Computed values

Si DB backed by three C atoms near the 4H-SiC(0001)/Al₂O₃ interface, 0.9 Å into the 4H-SiC from interface 1, the Si face, (0001), of 4H-SiC against Al2O3, total charge +1, reaction: Si-H → bare Si + H in a nearby bond | DFT-r2SCAN (remark: one path at one site in one model; the same calculation in HSE06 missed its lab check) | energy of the transition state relative to the neutral passivated site alone and a hole at the valence edge of 4H-SiC: 2.49 eV